Calculated properties

Crystal; Case; Method; Remark; Reverse barrier from the adsorbed products [eV]
Si(100)-(2×1), with one Cl on each dimer atom; "etch step (*Si)SiCl3 + HCl(g) → *SiH + SiCl4(g) (HCl breaking the last Si-Si back bond; once the site has reacted with 2 Cl2; Ge in place of one of the site's Si neighbours), 1.18 nm² cell"; rev-vdW-DF2//r2SCAN+rVV10; "r2SCAN+rVV10 missed its lab check on barriers; a barrierless path may exist; a higher saddle may lie on the way; a lower path may exist; includes the strain of a crowded layer; other bonds change too; the saddle covers only a later part of the step; the saddle covers only part of the step"; 2.98